Calculated properties

- NiAl [#221], free-standing 0.61 nm thick (110) film, 3-atomic-layer slab, ordered F adsorption on the top side at a coverage of 8.6 × 10¹⁴ atoms/cm², conduction along [1-10] at 300 K: r2SCAN (remark: not checked against measurements) width-normalised Sharvin conductance GSh/W 6.97 G₀/nm, ballistic conductance normalised to cross-sectional area 0.890 ×10¹⁵ S/m², ratio of ballistic conductance per cross-sectional area to that of the bulk 0.865, relative conductivity σ/σ_bulk (constant-τ approximation, same τ for both) 0.689, ballistic conductance relative to the clean film along the same crystal direction 1.04
- polar Pca2₁ phase of HfO2 with 6.25 cat.% Dy and compensating vacancies on 1.56% of O sites, relaxed lattice parameters and positions (zero stress), one Hf30Dy2O63 SQS, no configurational averaging: r2SCAN (remark: not checked against measurements) K_VRH 212 GPa, G_VRH 107 GPa
- AlMe2Cl adsorbed on fluorinated monoclinic HfO2(001), with 7.6 bridging F per nm², adsorbed as the whole molecule, 0.95 per square nanometre: HSE06-D3//r2SCAN+rVV10 (remark: not checked against measurements; one of several forms of this termination; the surface is metastable, as it has a lower form) binding energy relative to ½ (Me2AlCl)2 in the gas phase (negative = more stable than the free molecule) -1.53 eV
- α-cristobalite SiO2(101) with 4.9 single silanols per nm², O atom (in C6H20GeHfN3O3; bonded to H and Ge; donating an H bond to N; one of 2 alike) of the adsorbed product of the step Ge-O-H* + Hf(NMe2)4 → Ge-O-Hf(NMe2)3* + HNMe2 (earlier: GeCl4 binds at O-H and loses Cl as HCl, then H2O replaces the grafted group's Cl with OH, releasing HCl (three times)), coverage 0.61 per nm²: r2SCAN ΔSCF on r2SCAN+rVV10 geometries (remark: its lab check passed, but had no case like this; the product may have lower forms) O 1s binding energy (referenced to the vacuum level of the adsorbate-free surface, calibrated to one measured line) 537.18 eV, O 1s binding energy shift relative to the substrate peak -0.80 eV, initial-state component of the O 1s binding energy shift with respect to the substrate line -0.53 eV, O 1s final-state shift vs. the substrate line -0.27 eV
- beta-Si3N4, N_i, charge +2, spin 1/2, about Cs symmetry, nucleus: N with 3 Si at 1.68 to 1.76 Å, 3.35 Å from the atom with the most spin, mean of 2 alike: HSE06 ¹⁴N HFC principal value Aii (lowest in magnitude) 1.51 MHz, principal component of A(¹⁴N) with the second-largest magnitude 1.62 MHz, largest-magnitude principal value of the ¹⁴N hyperfine tensor 5.79 MHz, core-polarization contribution to the ¹⁴N isotropic hyperfine coupling constant -1.29 MHz
- H at an interstitial site in amorphous Ga-Zn oxide (Ga:Zn = 1:5 at. ratio), 150-atom model no. 6: HISS + transition-state theory with r2SCAN prefactors (remark: a learned potential made the glass; the activation energy is too high, to judge by measurements) activation energy of diffusion for the defect in the +1 charge state, 100–400 °C 1.51 eV, lg(D0 / cm² s⁻¹), charge state +1, Arrhenius fit over 100–400 °C -1.5
- clean IrO2(110) surface, etch step CH3F(g) → CH3 (on 1 O) + F (on 1 Ir) (CH3F breaking its C-F bond), 1.20 nm² surface cell: transition-state theory on rev-vdW-DF2//r2SCAN+rVV10 (remark: not checked against measurements; a lower path may exist; a structure isn't fully relaxed) log10(rate/s⁻¹) per free site, from the gas at 1 Torr and 250 °C -1.6, log10(rate/s⁻¹) per free site, from the gas at 1 Torr and 600 °C 0.2, common logarithm of the elementary-step rate constant in s⁻¹ at 25 °C, referenced to the adsorbed state -7.6, common logarithm of the elementary-step rate constant in s⁻¹ at 250 °C, referenced to the adsorbed state 1.3, common logarithm of the elementary-step rate constant in s⁻¹ at 600 °C, referenced to the adsorbed state 6.1
- tetragonal SnO, Ti_i, μi = μi(pure element) for every species: rev-vdW-DF2 with HSE06 band edges (remark: an unsure finite-size correction; a lower state may be missing; not checked against measurements) E_form (EF at midgap) 0.39 eV, most stable charge state with the Fermi level at midgap 1 e
- aluminum–bromine neutral-atom pair in isolation, minimum-energy electronic state among those found: scalar-relativistic r2SCAN E_HOMO at R = 1.8 Å -5.23 eV, E_HOMO at R = 2 Å -5.60 eV
- gaseous gallium tribromide (GaBr3), Br atom (bonded to Ga; one of 3 alike), isolated gas-phase molecule: r2SCAN ΔSCF on r2SCAN+rVV10 geometries (remark: its lab check passed, but lacked some of these elements) Br 3d5/2 core-electron binding energy (CEBE) relative to vacuum after calibration to a single measured line 76.35 eV, Br 3d5/2 core-level shift with respect to H-bound Br in gaseous HBr -1.01 eV, initial-state term of ΔEB(Br 3d5/2) relative to Br attached to H in HBr gas 0.15 eV, screening term in ΔEB(Br 3d5/2) relative to H-bound Br in HBr(g) -1.16 eV
- GaN, v_Ga–F_i center, charge +1, spin 3/2, about C3v symmetry, nucleus: Ga with 4 N at 1.93 to 1.94 Å, 1.93 Å from the atom with the most spin, mean of 3 alike: HSE06 (remark: a state with opposed spins is lower; the ground state is unsure; the isotropic part lacks core polarization) isotropic hf interaction constant a of ⁶⁹Ga -33.0 MHz, dipolar hyperfine coupling T(⁶⁹Ga) (A∥ = A_iso + 2T) 1.22 MHz
- bare W(110), reaction Hf(NMe2)4 → C8H23HfN4* + H* (by C-H scission; Hf(NMe2)4 = tetrakis(dimethylamido)hafnium) at a full inhibitor layer of C6H6 (bound by C6H6 → C6H5* + ½ H2; 2.7 per nm²), 1.48 nm² cell: rev-vdW-DF2//r2SCAN+rVV10 (remark: not checked against measurements; a product has no bond to the surface, and might desorb) reaction energy to the adsorbed products, relative to the separated reactants 0.30 eV
- dissociation of adsorbed CHCHCHCHCC into CCHCHCHCC* and H* on Si-terminated t-WSi2(112) (tetragonal): RPBE//rev-vdW-DF2 (remark: the surface itself rearranges) Ea from the adsorbed reactant 1.39 eV
- wurtzite ZnO with In on 12.5% of the cation sites and compensating vacancies on 6.25% of the cation sites, stress-free, one quasi-random Zn39In6O48 cell: r2SCAN+rVV10 (remark: not checked against measurements) static relative permittivity εr normal to c at constant strain 9.20, c-axis static dielectric constant, strain-clamped 11.35
- TiAl3 [I4/mmm], Co on Ti's site: PBEsol on r2SCAN geometries (remark: not checked against measurements) heat of solution of cobalt (references: bulk Co and bulk Ti) 1.36 eV
- N_2O≡Si dangling bond near the Si(001)/Si4O5N2 interface, 1.9 Å into the amorphous Si4O5N2 from interface 1, total charge 0, reaction: Si• + H2O → Si-OH + H: r2SCAN (remark: one path at one site in one model; an end point may not be fully relaxed; the path dips below its start; not checked against measurements) relative energy of the initial state (zero: separated neutral dangling bond and H2O gas molecule) -0.43 eV
- the reaction CNH2* → NH2* + C* on Si-terminated MnP-type RhSi(011) (axes b < a < c): rev-vdW-DF2 (remark: not checked against measurements) ΔE_rxn (species adsorbed separately) 0.05 eV
- arsenic–palladium neutral-atom pair in isolation, lowest-energy electronic solution found, vs. two non-interacting atoms: scalar-relativistic ωB97M-V (remark: not checked against measurements) interatomic potential energy U(r) at r = 1.3 Å 39.36 eV, interatomic potential energy U(r) at r = 1.4 Å 23.84 eV, interatomic potential energy U(r) at r = 1.5 Å 14.07 eV, interatomic potential energy U(r) at r = 1.6 Å 7.882 eV, interatomic potential energy U(r) at r = 1.8 Å 1.521 eV, interatomic potential energy U(r) at r = 2 Å -0.829 eV
- gas-phase dissociation Te(NMe2)2⁻ → Te(NMe2)⁻ + NMe2: ωB97M-V//ωB97X-D3(BJ) (remark: not checked against measurements) energy change on dissociation at 0 K 0.51 eV
- bare ruthenium(0001), bis(cyclopentadienyl)ruthenium adsorbed on a full inhibitor layer of butylphosphonic acid (bound by BuPO3H2 → PC4H10O3* + ½ H2; 5.7 per nm²), less one molecule per cell,, 1.57 nm² supercell: transition-state theory on rev-vdW-DF2//r2SCAN+rVV10 (remark: not checked against measurements; the reference layer relaxed to a lower form; with estimated vibrations) log10 of the rate constant for non-dissociative desorption in s⁻¹ at 150 °C 12.4
- reaction Rh(EtCp)(cod)* + O* → Rh(cyclo[CH2CH2CHCHCH2CHCHCH])(EtCp)* + OH* on Rh(211), cod: 1,5-cyclooctadiene: harmonic transition-state theory on optB88-vdW//rev-vdW-DF2 (remark: the same calculation in rev-vdW-DF2 missed its lab check on barriers) lg(kf/s⁻¹) at 200 °C, site-normalised, unit coverages -1.3, lg(kf/s⁻¹) at 300 °C, site-normalised, unit coverages 1.3, lg(kf/s⁻¹) at 400 °C, site-normalised, unit coverages 3.2, base-10 logarithm of the per-site reverse rate constant in s⁻¹ at 300 °C and unit coverages -9.0
- gas-phase dissociative electron attachment e⁻ + GaCl2(NMe3) → GaCl(NMe3)⁻ + Cl: r2SCAN-D4//ωB97X-D3(BJ) (remark: not checked against measurements) reaction threshold energy from thermochemistry at 0 K 2.82 eV
- P substituting for Si at the coincidence interface of Si-terminated CoSi2(111) with two sheets of graphene, one solute atom per 1.10 nm², matched at 3:7 surface cells, rotated by 10.9°, graphene strained by 0.1% and 0.1%: RPBE+D4 (remark: not checked against measurements; an idealized interface, with no sites tried inside the graphene) minimum segregation energy over all sites, relative to a substitutional site in bulk CoSi2 (negative if bound) -0.81 eV
- m-HfO2(-111) fluorinated to 18.3 F per nm², reaction Hf* + 4 F* + 2 HCOOH(g) → Hf vacancy + HfF2(HCOO)2(g) + 2 HF(g) at a top Hf atom (originally bonded to already come out onto the surface, 6.3 Å from its site, and has 6 F), reconstructed surface, 1.31 nm² cell: rev-vdW-DF2//r2SCAN+rVV10 (remark: r2SCAN+rVV10 missed its lab check on which materials etch; the surface has many rebuilt forms, and lower ones may exist; the surface is metastable, as it has a lower form) overall ΔE per removed atom 2.69 eV
- originally adsorbate-free Si(100) with buckled dimer rows in p(2×2) order, with 8.5 Cl nm⁻² added by adsorption, 1.18 nm² surface cell: r2SCAN+rVV10 (remark: a rebuilt layer, which a real surface needn't reach; this method missed its lab check on level shifts) valence band maximum of the slab relative to vacuum -6.23 eV, absolute conduction band edge energy of the slab (vacuum scale) -5.15 eV
- clean TiN(100) surface, tricarbonyl(trimethylenemethane)ruthenium adsorbed on a full inhibitor layer of CF3COOH (bound by CF3COOH → C2O2F3* + ½ H2; 5.6 per nm²), less one molecule per cell,, in-plane cell area 1.78 nm², pressure of the gas 10 Pa: transition-state theory on optB88-vdW//r2SCAN+rVV10 (remark: not checked against measurements; its electronic state is in doubt; with estimated vibrations) log10 of the fractional coverage of physisorbed or chemisorbed intact molecules in equilibrium with the gas at 250 °C, not counting reactions -6.8
- amorphous form of InGaZnO4, O atom (bonded to 1 In, 1 Ga and 1 Zn; to 2 In, 1 Ga and 1 Zn without the defect; 3.82 Å from the defect) at an O vacancy holding two H (charge 0; as two H on metals; the missing O was bonded to 1 In, 1 Ga and 1 Zn; nearest metals Ga at 1.8 Å, Zn at 2.2 Å, In at 2.3 Å, Zn at 2.8 Å and Ga at 3.6 Å): HSE06 on r2SCAN geometries (remark: such values missed their lab check; a learned potential made the glass; includes a lasting rearrangement of the glass) ¹⁷O quadrupolar coupling constant C_Q -2.57 MHz
- gas-phase dissociative ionization e⁻ + HfCl(OMe) → HfCl + OCH3⁺ (rearranged) + 2 e⁻: PBE0-D3(BJ)//ωB97X-D3(BJ) (remark: not checked against measurements; the spin-orbit correction may lower a closed shell slightly too much) reaction threshold energy from thermochemistry at 0 K 12.52 eV
- SiC [#216], antiphase boundary on (110), slid off the ideal structure parallel to the fault plane, biaxially compressed by 2% in that plane, fault repeat distance 30 Å: HSE06 on r2SCAN geometries (remark: not checked against measurements; a shift away from the gap comes only from the repetition; not converged with the faults' spacing) calculated band-gap shrinkage 0.645 eV, valence-band offset relative to the perfect crystal (positive when the edge is higher) 0.688 eV, conduction-band-edge shift with respect to the defect-free crystal, ΔE_CBM 0.043 eV
- Si3H8 adsorbed on Si-terminated ZrSi2(021) (axes c < a < b): optB88-vdW//rev-vdW-DF2 (remark: the same calculation in rev-vdW-DF2 missed its lab check; a pose with a barely broken bond is lower; some starts fell apart, so it may be short-lived) surface binding energy of the adsorbate, Eb (negative if bound) -0.83 eV, formation energy w.r.t. SiH4(g) + H2(g) -0.63 eV
- the reaction SiH4* + F* → SiH3* + HF* on Si-terminated NbSi2(10-12): RPBE//rev-vdW-DF2 (remark: not checked against measurements) ΔE_rxn (species adsorbed separately) 0.71 eV
- AlMe2Cl adsorbed on AlN(10-10), with one NH2 on each top Al and one H on each top N, adsorbed as the whole molecule, 1.08 per square nanometre: RPBE-D3//r2SCAN+rVV10 (remark: not checked against measurements; counts from the monomer, though the vapour can be largely dimers) adsorption energy, negative when adsorption is favourable -1.65 eV